Computed values

CaScSb (I4/mmm), (100) surface, 6.7 Å film by r2SCAN → average nearest-neighbor distance 3.095 Å, slab thickness between the outermost nuclei 4.940 Å, minimum interatomic distance 2.991 Å